## Y2Ir3Ge5 (Ibam), r2SCAN structure, axes c < a < b
HSE06 + Boltzmann transport with a constant mean free path results
remark: not checked against measurements
[ρ(B) − ρ(0)]/ρ(0) (orbital, B ⊥ J, mean of three axes, Bλ = 100 T nm): 4.0 %
[ρ(B) − ρ(0)]/ρ(0) (orbital, B ⊥ J, mean of three axes, Bλ = 1000 T nm): 85 %
three-axis-averaged longitudinal orbital magnetoresistance at Bλ = 100 T·nm: 1.9 %
three-axis-averaged longitudinal orbital magnetoresistance at Bλ = 1000 T·nm: 23 %